Calculated properties

elementary step *SiH₂SiH₂ → 2 *SiH₂ on the Ru/Si-terminated (110) facet of CsCl-structured RuSi; harmonic transition-state theory on RPBE//rev-vdW-DF2 (remark: a bond is so stretched that an adsorbate may be little more than its pieces); 200 °C forward rate constant, log10(k/s⁻¹) 3.8; 300 °C forward rate constant, log10(k/s⁻¹) 5.3; 400 °C forward rate constant, log10(k/s⁻¹) 6.3
(213̄0)-oriented 180° domain wall in Al₀.₆₃₀Sc₀.₃₇₀N with the wurtzite structure, kinked IDB*, kink spacing 2½ cells, migrating by kink motion, single random configuration of 216 sites; r2SCAN on r2SCAN+rVV10 geometries (remark: not checked against measurements); domain wall formation energy per unit area 193 mJ/m²
CH₃CHCH* → CH₃CCH* + H* on the Al-terminated RuAl(100) surface; harmonic transition-state theory on optB88-vdW//rev-vdW-DF2 (remark: the same calculation in rev-vdW-DF2 missed its lab check on barriers; the program warned about an electronic state); log10(k_rev/s⁻¹) at 300 °C, per site at unit coverages 5.0
amorphous multicomponent oxide with In, Ga and Zn cations in a mole ratio of 4:2:3, Zn atom (bonded to 5 O; 3.91 Å from the defect) at an O vacancy holding one H (charge -1; as H on metal; the missing O was bonded to 3 In; nearest metals In at 1.7 Å, In at 2.1 Å, In at 2.3 Å, Ga at 3.0 Å and Zn at 3.1 Å); r2SCAN meta-GGA (remark: not checked against measurements; a learned potential made the glass; it may ionize in a larger cell; metals trap two of the electrons, and in HSE06 such forms are almost never as stable as charge +1; without the cell's charged background, about 0.2 eV higher per unit of positive charge; with the core hole its sign may differ); initial-state Zn 1s binding energy relative to the average for zinc in the defect-free film -0.04 eV; Zn 1s BE shift (initial state only, same atom, defective minus pristine) -0.05 eV
Si-I, (Nᵢ + Sn_Si) complex, Cs-symmetric defect, net charge -1; r2SCAN meta-GGA; mean bond length d_N–Si from the defect N to its 3 nearest Si atoms (64-atom host supercell, 1×1×1 k-mesh) 1.748 Å; net spin magnetic moment 0 Bohr magnetons
bare Mo(110), C atom (in C3H9Si; bonded to 3 H and Si) of the adsorbed product of the step SiMe3(NMe2) → SiMe3* + NMe2*, coverage 0.89 per nm²; r2SCAN ΔSCF on r2SCAN+rVV10 geometries (remark: not checked against measurements; the product may have lower forms); C 1s core-level shift vs. C bound to 3 H and Si in gas-phase DMATMS after adding the work function of the adsorbate-free surface -1.11 eV; initial-state term of the carbon 1s core-level shift (CLS) after adding the adsorbate-free surface's work function, taking carbon bonded to 3 H and Si in an isolated (CH₃)₃SiN(CH₃)₂ molecule as zero 1.21 eV; electronic relaxation component of the C 1s core-electron binding energy (CEBE) shift from C coordinated by 3 H and one Si in gas-phase N,N-dimethyltrimethylsilylamine, corrected by adding the adsorbate-free substrate's work function -2.32 eV
hydroxylated (0001) surface of α-Al₂O₃ with a bridging OH density of 15.3 nm⁻², reaction O-H* + O-SiH2(NEt2)* → (O)2SiH2* + HNEt2 (later ligand exchange; following O-H* + SiH2(NEt2)2 → O-SiH2(NEt2)* + HNEt2; the grafted Si is bonded to one O of the surface), A = 1.37 nm² per surface cell; HSE06-D3(BJ)//r2SCAN+rVV10 (remark: r2SCAN+rVV10 missed its lab check on barriers; a higher saddle may lie on the way); activation energy 0.81 eV; ΔE‡_rev (adsorbed products) 0.32 eV
wurtzite AlN with Gd on 16.7% of the cation sites, (0001) film at +3% biaxial strain, one quasi-random Al40Gd8N48 cell, single domain; GGA-PBEsol (remark: not checked against measurements); e33 2.35 C m⁻²; e31 -0.58 C m⁻²; e15 -0.20 C m⁻²; effective piezoelectric stress coefficient e31,f of a clamped film -1.69 C m⁻²
amorphous multicomponent oxide with In, Ga and Zn cations in a mole ratio of 2:2:1, O atom (bonded to 1 In, 2 Ga and 1 Zn at 1.87 to 2.30 Å), undefected host, quenched structure no. 3; HSE06 on r2SCAN geometries (remark: such values missed their lab check; a learned potential made the glass); ¹⁷O quadrupole coupling C_Q (eQV_zz/h) -2.73 MHz
SiFI₂(ads) → SiFI(ads) + I(ads) on Si-terminated IrSi(011) (axes b < a < c); optB88-vdW//rev-vdW-DF2 (remark: the same calculation in rev-vdW-DF2 missed its lab check; the saddle has no imaginary mode on a rigid slab); barrier height from the adsorbed reactant to the transition state 0.09 eV
underdense amorphous InGaZnO₄ of density 5.53 g/cm³, In atom (bonded to 5 O; 3.83 Å from the defect) at an O vacancy holding two H (charge 0; as two H on metals; the missing O was bonded to 1 Ga and 2 Zn; nearest metals Zn at 1.7 Å, Ga at 2.2 Å, Zn at 2.6 Å, Zn at 3.3 Å and Ga at 3.7 Å); LAK on r2SCAN geometries (remark: such values missed their lab check, which had only other elements; a learned potential made the glass; includes a lasting rearrangement of the glass); quadrupole coupling constant C_Q of ¹¹⁵In 177 MHz
freestanding HfO₂ membrane with (101) faces and 5 cation layers, derived from the tetragonal P42/nmc polymorph, indexed with a = 3.6 Å, b = 3.6 Å, c = 5.2 Å, clean slab biaxially strained by +3%, symmetry fixed; PBEsol on r2SCAN+rVV10 geometries (remark: not checked against measurements); excess energy of the equally strained parent bulk over the zero-strain bulk monoclinic polymorph (P21/c) 173.2 meV per cation
Ga in place of one Ni atom 0.3 Å below the Ni/Si-terminated NiSi(111) surface, axes b < a < c, Ga relaxes off the site; rev-vdW-DF2 (remark: this method missed its lab check on pure metals); reaction energy for substituting Ga for Ni, consuming GaH₃(g) and releasing 3/2 H₂(g) and ferromagnetic Ni(s) -0.72 eV; segregation energy E_seg with respect to the same type of site at a depth of 4.0 Å (negative if this site is favoured) -1.56 eV
Cu substituting for Al at the metastable form of the Σ5 (310)[001] symmetric tilt grain boundary in θ-CuAl2, substituting for Al 1.3 Å from the boundary plane, one antisite atom per 0.91 nm²; r2SCAN meta-GGA (remark: not checked against measurements); solute binding energy relative to a substitutional site in bulk CuAl₂, negative if bound -0.48 eV
gas-phase insertion SiH(N(CH3)2)3 + SiH2 → CH3N(CH3)Si(N(CH3)2)(SiH3)N(CH3)CH3; ωB97X-D3(BJ); Hirshfeld charge on the less positive Si at the reaction site in the product 0.15 e; Hirshfeld charge on the more positive Si at the reaction site in the product 0.35 e
gaseous TaH3, name: tantalum trihydride; ωB97M-V//ωB97X-D3(BJ); ground-state multiplicity 3
gas-phase dissociation Si(nPr)Cl2 → SiCl2 + nPr; CCSD(T)//ωB97X-D3(BJ) (remark: not checked against measurements); bond dissociation energy at 0 K 1.91 eV
freestanding ZrO₂ membrane with (110) faces and 6 cation layers, derived from the tetragonal P42/nmc polymorph, indexing cell 3.6 Å × 3.6 Å × 5.2 Å, NH₃ uptake of 1 per 26 Å² per side; r2SCAN+rVV10 (remark: not checked against measurements; it may have no barrier to the lower form; sensitive to the arrangement of H; only metastable); mean length of the bonds from μ_2-OH to cations on the higher-vacuum-level face 2.14 Å; average Bader charge q(OH) at sites with 2 nearest-neighbour cations on the face of higher vacuum level -0.68 e
unsupported 2-cation-layer (001) slab cleaved from ferroelectric o-Hf₀.₅Zr₀.₅O₂ (Pca21), c as the polar axis, Hf layers alternating with Zr layers, each surface carrying 2 adsorbed H₂O per 26 Å²; r2SCAN+rVV10 (remark: not checked against measurements; it may have no barrier to the lower form; only metastable); cation interlayer distance d_1,2, counted from the positive polar face 2.603 Å
Si–O bond-breaking reaction between H2O and the organosilicate low-k model compound Si(OSiH₃)(CH₃)₂-OSiH₃ in the aqueous phase, associative reaction in pure water with 3 more waters included explicitly; ωB97M-V/C-PCM//B3LYP-D4 (remark: this method missed its lab check); complexation free energy at 25 °C (reactant complex minus separated reactants) 33.8 kJ mol⁻¹; Gibbs free energy of the first transition state (Si-O bond formation) relative to the separated reactants at 25 °C 128.5 kJ mol⁻¹; Gibbs free energy of the first intermediate (adduct) relative to the separated reactants at 25 °C 120.3 kJ mol⁻¹; free energy of intermediate 2 (an adduct) with respect to the isolated reactants at 25 °C 138.1 kJ mol⁻¹; Gibbs free energy of the product complex relative to the separated reactants at 25 °C 38.6 kJ mol⁻¹
silicon-rich amorphous SiN:H containing 13 at.% hydrogen (modeled as Si₅₂N₅₆H₁₆), reaction Si-N + H2 → Si-H + H-N of one molecule with one Si-N bond, transition state for attack at the Si of one SiN4 unit, on a typical 1.75 Å bond whose leaving N is shared by 3 Si at 125° and 127° to it; r2SCAN+rVV10 (remark: the glass is a bond-switching model; other bonds change too; the highest of 2 saddles; a higher saddle may lie on the way); imag. freq. (rest of host fixed) 583 cm-1; Si–N distance for the scissile bond (attacked to departing atom) 1.87 Å; interatomic distance from the attacked Si center to the attacking H of the reacting molecule 2.99 Å; interatomic distance between the reacting molecule's attacking H and the migrating H 1.12 Å; distance between the leaving-group nitrogen and the transferring hydrogen 1.21 Å
am-SiO₂ with a surface OH concentration of 4.1 per nm², C atom (in a molecule with no bond to the surface; bonded to H, O and 2 C) of intact adsorbed iPrOH, surface concentration Γ = 0.69 nm⁻²; HSE06 ΔSCF on r2SCAN+rVV10 geometries (remark: its lab check passed, but had no case like this; one small patch, and a learned potential made the glass; the surface is metastable, as it has a lower form); C 1s core-electron binding energy (CEBE) from the adsorbate-free substrate's vacuum level on a scale anchored to one measured line 292.11 eV
the gas-phase reaction In(vinyl)3 → In(vinyl)2 + vinyl; a collision-limit estimate on ωB97M-V//PBE0-D3(BJ) (remark: not checked against measurements); log₁₀ of the upper-bound high-pressure-limit rate coefficient in s⁻¹ at 200 °C -14.1; log₁₀ of the upper-bound high-pressure-limit rate coefficient in s⁻¹ at 300 °C -8.2; log₁₀ of the upper-bound high-pressure-limit rate coefficient in s⁻¹ at 400 °C -4.0
aqueous cleavage of the Si-Si bond of Si(SiH3)(PH2)(OH)-SiH3 (a cluster model of silicon with phosphorus) by F⁻, with 3 extra explicit water molecules and 1 M etchant, via an associative route; r2SCAN-D4/SMD//B3LYP-D4 (remark: this method missed its lab check; the change with temperature is unreliable); log10 of the Eyring rate constant per bond (s⁻¹) at 80 °C and 1 M etchant 0.9